1. SrAl4 (space group I4/mmm), on the lattice of SrGa4: r²SCAN (remark: without LO-TO splitting) maximum zone-center phonon frequency (no LO-TO splitting) 418 cm^-1